DFT results

Within DFT (PBE), Ba₂TiSnO₆ [Fm3̄m, #225] (remark: doubtful: it includes the strain energy of another functional's geometry) is found to have a ΔE_mix vs. Pm3̄m BaTiO₃ and Pm3̄m BaSnO₃ of -8.415 meV/atom.